At the harmonic transition-state theory on optB88-vdW//rev-vdW-DF2 level, the reaction Mo((CH3)3CN)2(CH3NCH2)(N(CH3)2)* → Mo((CH3)3CN)2(N(CH3)2)* + CH3NCH2* on Si-terminated hexagonal MoSi2(10-11) (remark: the same calculation in rev-vdW-DF2 missed its lab check on barriers; only an estimate, as no saddle converged) shows a log10 k_f(200 °C) in s⁻¹ of 5.1, a log10 k_f(300 °C) in s⁻¹ of 6.6, a log10 k_f(400 °C) in s⁻¹ of 7.6 and a log10 k_b (s⁻¹ per site, unit coverages) at 300 °C of -4.2.